formula, space group, theory, result
InS, P41212, HSE06, strong optical absorption onset E_onset at 10 μm⁻¹ 3.008 eV; reflectance R at λ = 589 nm 17.70 %; real refractive index (589 nm) 2.452; extinction coefficient k at 589 nm 0.000; real refractive index (193 nm) 1.916; extinction coefficient k at 193 nm 1.538
Ti5C4O, No. 166, r²SCAN, K0 248 GPa